First-principles data

Calculations on ZrRu2 (space group P63/mmc) with r2SCAN yield an E_form of -0.40 eV per atom.
With r2SCAN, we obtain for tetragonal CrMn3Rh12 (space group P4/mmm, tetragonal) an E_form of -0.20 eV per atom.
Calculations on SrCrRhP2 (space group I-4m2) with r2SCAN yield an E_form of -0.97 eV per atom.
Calculations on rhombohedral Na4BiNp3S8 (space group R-3m, rhombohedral) with r2SCAN yield an E_form of -1.67 eV per atom.
Calculations on tetragonal Sc2NiPt (space group P4/mmm, tetragonal) with r2SCAN yield an E_form of -0.89 eV per atom.
With r2SCAN, we obtain for orthorhombic La12MgCu5 (space group Immm, orthorhombic) an E_form of -0.07 eV per atom.
Calculations on hexagonal Y8Cu (space group P-62m, hexagonal) with r2SCAN yield an E_form of -0.03 eV per atom.
With r2SCAN, we obtain for orthorhombic Zr3Ir2PdZnAl2 (space group Amm2, orthorhombic) an E_form of -0.89 eV per atom.